First-principles data

CaPd2As (Pnma); DFT (r2SCAN); elongation of the equilibrium shape: 1.14; flatness of the equilibrium shape: 1.13; share of the equilibrium shape on its main form of face: 30 %; mean surface energy of the equilibrium shape: 0.919 J/m²; formation energy of a 5 nm particle: -0.731 eV per atom; sphericity of the equilibrium shape: 0.95
La1 Pt1 Sn1 (No. 189); r²SCAN+rVV10; elongation of the equilibrium shape: 1; flatness of the equilibrium shape: 1.01; share of the equilibrium shape on its main form of face: 54 %; mean surface energy of the equilibrium shape: 1.227 J/m²; formation energy of a 5 nm particle: -0.944 eV per atom; sphericity of the equilibrium shape: 0.96
Cs1 Cu2 Se3 (No. 63); r²SCAN+rVV10; elongation of the equilibrium shape: 1.14; flatness of the equilibrium shape: 1.262; mean surface energy of the equilibrium shape: 0.34 J/m²; formation energy of a 5 nm particle: -0.472 eV per atom; sphericity of the equilibrium shape: 0.91
Fe6 Ga1 (No. 166); DFT (r2SCAN); elongation of the equilibrium shape: 1; flatness of the equilibrium shape: 1.04; mean surface energy of the equilibrium shape: 2.29 J/m²; formation energy of a 5 nm particle: 0.138 eV per atom; sphericity of the equilibrium shape: 0.97
NaZr4Se8 (R-3m); r²SCAN+rVV10; elongation of the equilibrium shape: 1; flatness of the equilibrium shape: 2.63; share of the equilibrium shape on its main form of face: 45 %; mean surface energy of the equilibrium shape: 0.41 J/m²; formation energy of a 5 nm particle: -1.473 eV per atom; sphericity of the equilibrium shape: 0.79
Au1 Mg2 Pd3 (No. 65); r²SCAN+rVV10; elongation of the equilibrium shape: 1; flatness of the equilibrium shape: 1; mean surface energy of the equilibrium shape: 1.602 J/m²; formation energy of a 5 nm particle: -0.394 eV per atom; sphericity of the equilibrium shape: 0.94
CoZn4 (I4/m); r²SCAN+rVV10; elongation of the equilibrium shape: 1; flatness of the equilibrium shape: 1.002; mean surface energy of the equilibrium shape: 1.43 J/m²; formation energy of a 5 nm particle: 0.119 eV per atom; sphericity of the equilibrium shape: 0.92
In1 Pd2 Sr2 (No. 15); r²SCAN+rVV10; elongation of the equilibrium shape: 1.04; flatness of the equilibrium shape: 1; share of the equilibrium shape on its main form of face: 18 %; mean surface energy of the equilibrium shape: 0.91 J/m²; formation energy of a 5 nm particle: -0.515 eV per atom; sphericity of the equilibrium shape: 0.96